- AsIn₃P₂(100) [I4̄m2], slab thickness = 6.4 Å: DFT (PBE) electron affinity (EA) 4.47 eV
- MoSe₄W [Pmma], nanosheet, 3 layers thick: optB88-vdW electron affinity (EA) 4.13 eV
- Al₃As₄B(112̄0) [R3m], slab thickness = 5.8 Å: HSE06 hybrid DFT electron affinity (EA) 4.52 eV
- GaN₄Sc₃(100) [I4/mmm], slab thickness = 11.2 Å: HSE06 hybrid DFT electron affinity (EA) 2.40 eV
- B1 FK(001), slab thickness = 16.3 Å: DFT (PBE) electron affinity (EA) 0.80 eV
- low quartz (O₂Si), (0001) facet, slab thickness = 10.9 Å: HSE06@PBE electron affinity (EA) 4.06 eV [expt.: O2Si (phase not stated): electron affinity = 0.9 eV]
- AlGaInP₃(010) [Cm], slab thickness = 8.0 Å: DFT (PBE) electron affinity (EA) 4.03 eV
- tetragonal SiS2 [I-42d], (110) surface, 13.6 Å film: DFT (PBE) electron affinity (EA) 4.28 eV